DFT results

## monoclinic NO3Cl (chlorine nitrate) (No. 7)
rev-vdW-DF2 results
total magnetic moment per atom: 0.00 μB per atom

## monoclinic N2S3O (No. 4)
r2SCAN+D4 results
total magnetic moment per atom: 0.00 μB per atom

## tetragonal KLi2FeO4 (No. 121)
DFT-PBE results
total magnetic moment per atom: 0.38 μB per atom

## orthorhombic Mo2ReB3 (No. 63)
DFT-PBE results
total magnetic moment per atom: 0.00 μB per atom

## triclinic Na2Mn2O5 (No. 2)
r2SCAN+U results
total magnetic moment per atom: 0.00 μB per atom

## Hg2ZnTe2Cl2 (I212121)
r2SCAN+rVV10 results
total magnetic moment per atom: 0.00 μB per atom

## orthorhombic BaInSe2Cl (No. 26)
r2SCAN+rVV10 results
total magnetic moment per atom: 0.00 μB per atom

## tetragonal RuOs2O6 (No. 136)
DFT-PBEsol results
total magnetic moment per atom: 0.00 μB per atom

## monoclinic Sr2PCl (No. 12)
DFT (r2SCAN) results
total magnetic moment per atom: 0.00 μB per atom

## CsWBr6 (R-3)
r2SCAN+rVV10 results
total magnetic moment per atom: 0.00 μB per atom

## orthorhombic Sb2O3 (diantimony trioxide) (No. 62)
DFT-PBE results
total magnetic moment per atom: 0.00 μB per atom

## monoclinic Cs5AuSe2 (No. 8)
hybrid DFT (HSE06) results
total magnetic moment per atom: 0.00 μB per atom

## tetragonal Tl2MgPdF6 (No. 139)
DFT (r2SCAN) results
total magnetic moment per atom: 0.00 μB per atom

## monoclinic SrSiO3 (strontium metasilicate) (No. 8)
DFT (r2SCAN) results
total magnetic moment per atom: 0.00 μB per atom

## KTiCl3 (P63/mmc)
r2SCAN+rVV10 results
total magnetic moment per atom: 0.00 μB per atom

## TlLu3Sc4O12 (Pm)
hybrid DFT (HSE06) results
total magnetic moment per atom: 0.00 μB per atom